{"compound": "Nb2AlC MAX phase", "space_group": "P63/mmc", "system": "(10-10) top surface, current in that plane and perpendicular to [-12-10], single crystal with fully diffuse surfaces", "method": "r2SCAN + a Boltzmann size-effect model", "remark": "not checked against measurements; its bulk resistivity comes from a calculation that missed its lab check", "thin-film resistivity at 295 K (5 nm thick) [μΩ cm]": 104, "thin-film resistivity at 295 K (10 nm thick) [μΩ cm]": 82.4, "thin-film resistivity at 295 K (20 nm thick) [μΩ cm]": 70.6}
{"compound": "LaPd", "space_group": "Cmcm", "system": "single-crystalline, (110) top surface, I ∥ [001], specularity parameter p = 0 at all surfaces", "method": "r2SCAN + a Boltzmann size-effect model", "remark": "not checked against measurements; its bulk resistivity comes from a calculation that missed its lab check", "thin-film resistivity at 295 K (5 nm thick) [μΩ cm]": 23.7, "thin-film resistivity at 295 K (10 nm thick) [μΩ cm]": 20.4, "thin-film resistivity at 295 K (20 nm thick) [μΩ cm]": 18.8}
{"compound": "CaNi2Ge2", "space_group": "I4/mmm", "system": "(110) top surface, current in that plane and perpendicular to [1-10], single crystal with fully diffuse surfaces", "method": "r2SCAN + a Boltzmann size-effect model", "remark": "not checked against measurements; its bulk resistivity comes from a calculation that missed its lab check", "thin-film resistivity at 295 K (5 nm thick) [μΩ cm]": 23.8, "thin-film resistivity at 295 K (10 nm thick) [μΩ cm]": 20.2, "thin-film resistivity at 295 K (20 nm thick) [μΩ cm]": 18.2}
{"compound": "hexagonal MoP", "system": "Fuchs–Sondheimer p = 0, no grain-boundary scattering, averaged over orientations", "method": "r2SCAN + SOC + a Boltzmann size-effect model", "remark": "not checked against measurements; its bulk resistivity comes from a calculation that missed its lab check", "thin-film resistivity at 295 K (5 nm thick) [μΩ cm]": 22.3, "thin-film resistivity at 295 K (10 nm thick) [μΩ cm]": 16.9, "thin-film resistivity at 295 K (20 nm thick) [μΩ cm]": 14.0, "thin-film resistivity at 295 K (50 nm thick) [μΩ cm]": 12.3}
{"compound": "L12 Al3Li", "system": "single-crystalline, (111) top surface, I ∥ [10-1], specularity parameter p = 0 at all surfaces", "method": "r2SCAN + a Boltzmann size-effect model", "remark": "not checked against measurements; its bulk resistivity comes from a calculation that missed its lab check", "thin-film resistivity at 295 K (5 nm thick) [μΩ cm]": 10.7, "thin-film resistivity at 295 K (10 nm thick) [μΩ cm]": 7.91, "thin-film resistivity at 295 K (20 nm thick) [μΩ cm]": 6.33}
{"compound": "HfIr3", "space_group": "Pm-3m", "system": "(111) top surface, current along [10-1], single crystal with fully diffuse surfaces", "method": "r2SCAN + a Boltzmann size-effect model", "remark": "not checked against measurements; its bulk resistivity comes from a calculation that missed its lab check", "thin-film resistivity at 295 K (5 nm thick) [μΩ cm]": 19.1, "thin-film resistivity at 295 K (10 nm thick) [μΩ cm]": 15.0, "thin-film resistivity at 295 K (20 nm thick) [μΩ cm]": 12.7}
{"compound": "C49 TiSi2", "space_group": "Cmcm", "system": "single-crystalline, (111) top surface, I ∥ [10-1], specularity parameter p = 0 at all surfaces", "method": "r2SCAN + a Boltzmann size-effect model", "remark": "not checked against measurements; its bulk resistivity comes from a calculation that missed its lab check", "thin-film resistivity at 295 K (5 nm thick) [μΩ cm]": 34.7, "thin-film resistivity at 295 K (10 nm thick) [μΩ cm]": 24.4, "thin-film resistivity at 295 K (20 nm thick) [μΩ cm]": 18.8}
{"compound": "Al6Re", "space_group": "Cmcm", "system": "single-crystalline, (100) top surface, in-plane current with I ⟂ [010], specularity parameter p = 0 at all surfaces", "method": "r2SCAN + a Boltzmann size-effect model", "remark": "not checked against measurements; its bulk resistivity comes from a calculation that missed its lab check", "thin-film resistivity at 295 K (5 nm thick) [μΩ cm]": 59.2, "thin-film resistivity at 295 K (10 nm thick) [μΩ cm]": 50.4, "thin-film resistivity at 295 K (20 nm thick) [μΩ cm]": 45.8}
{"compound": "Heusler Ni2HfAl", "space_group": "Fm-3m", "system": "(111) top surface, current along [10-1], single crystal with fully diffuse surfaces", "method": "r2SCAN + a Boltzmann size-effect model", "remark": "not checked against measurements; its bulk resistivity comes from a calculation that missed its lab check", "thin-film resistivity at 295 K (5 nm thick) [μΩ cm]": 51.7, "thin-film resistivity at 295 K (10 nm thick) [μΩ cm]": 44.6, "thin-film resistivity at 295 K (20 nm thick) [μΩ cm]": 41.4}
{"compound": "Mo3B2", "space_group": "P4/mbm", "system": "single-crystalline, (001) top surface, in-plane current with I ⟂ [100], specularity parameter p = 0 at all surfaces", "method": "r2SCAN + a Boltzmann size-effect model", "remark": "not checked against measurements; its bulk resistivity comes from a calculation that missed its lab check", "thin-film resistivity at 295 K (5 nm thick) [μΩ cm]": 27.3, "thin-film resistivity at 295 K (10 nm thick) [μΩ cm]": 22.8, "thin-film resistivity at 295 K (20 nm thick) [μΩ cm]": 20.8}
{"compound": "anti-NiAs-type RhB", "system": "single-crystalline, (10-11) top surface, in-plane current with I ⟂ [-12-10], specularity parameter p = 0 at all surfaces", "method": "r2SCAN + a Boltzmann size-effect model", "remark": "not checked against measurements; its bulk resistivity comes from a calculation that missed its lab check", "thin-film resistivity at 295 K (5 nm thick) [μΩ cm]": 22.9, "thin-film resistivity at 295 K (10 nm thick) [μΩ cm]": 15.3, "thin-film resistivity at 295 K (20 nm thick) [μΩ cm]": 11.0}
{"compound": "MgIn", "space_group": "P4/mmm", "system": "(110) top surface, current in that plane and perpendicular to [001], single crystal with fully diffuse surfaces", "method": "r2SCAN + a Boltzmann size-effect model", "remark": "not checked against measurements; its bulk resistivity comes from a calculation that missed its lab check", "thin-film resistivity at 295 K (5 nm thick) [μΩ cm]": 16.2, "thin-film resistivity at 295 K (10 nm thick) [μΩ cm]": 11.0, "thin-film resistivity at 295 K (20 nm thick) [μΩ cm]": 8.01}
{"compound": "NbRh3", "space_group": "Pm-3m", "system": "(110) top surface, current in that plane and perpendicular to [001], single crystal with fully diffuse surfaces", "method": "r2SCAN + a Boltzmann size-effect model", "remark": "not checked against measurements; its bulk resistivity comes from a calculation that missed its lab check", "thin-film resistivity at 295 K (5 nm thick) [μΩ cm]": 16.9, "thin-film resistivity at 295 K (10 nm thick) [μΩ cm]": 13.2, "thin-film resistivity at 295 K (20 nm thick) [μΩ cm]": 11.0}
{"compound": "L12 Ag3In", "system": "single-crystalline, (111) top surface, I ∥ [10-1], specularity parameter p = 0 at all surfaces", "method": "r2SCAN + a Boltzmann size-effect model", "remark": "not checked against measurements; its bulk resistivity comes from a calculation that missed its lab check", "thin-film resistivity at 295 K (5 nm thick) [μΩ cm]": 14.5, "thin-film resistivity at 295 K (10 nm thick) [μΩ cm]": 10.2, "thin-film resistivity at 295 K (20 nm thick) [μΩ cm]": 7.94}
{"compound": "antifluorite Rh2P", "system": "Fuchs–Sondheimer p = 0, no grain-boundary scattering, averaged over orientations", "method": "RPBE + a Boltzmann size-effect model", "remark": "not checked against measurements; its bulk resistivity comes from a calculation that missed its lab check", "thin-film resistivity at 295 K (5 nm thick) [μΩ cm]": 12.8, "thin-film resistivity at 295 K (10 nm thick) [μΩ cm]": 8.89, "thin-film resistivity at 295 K (20 nm thick) [μΩ cm]": 6.69, "thin-film resistivity at 295 K (50 nm thick) [μΩ cm]": 5.27}
{"compound": "Zr2Al", "space_group": "I4/mcm", "system": "single-crystalline, (100) top surface, in-plane current with I ⟂ [001], specularity parameter p = 0 at all surfaces", "method": "r2SCAN + a Boltzmann size-effect model", "remark": "not checked against measurements; its bulk resistivity comes from a calculation that missed its lab check", "thin-film resistivity at 295 K (5 nm thick) [μΩ cm]": 67.5, "thin-film resistivity at 295 K (10 nm thick) [μΩ cm]": 59.6, "thin-film resistivity at 295 K (20 nm thick) [μΩ cm]": 55.8}